- reaction SiClI2* → SiClI* + I* on Si-terminated ZrSi2(021) (axes c < a < b): harmonic transition-state theory on optB88-vdW//rev-vdW-DF2 (remark: the same calculation in rev-vdW-DF2 missed its lab check on barriers) 200 °C forward rate constant, log10(k/s⁻¹) 9.8, 300 °C forward rate constant, log10(k/s⁻¹) 10.3, 400 °C forward rate constant, log10(k/s⁻¹) 10.7, log10 k$_b$ (s⁻¹ per site, unit coverages) at 300 °C 2.8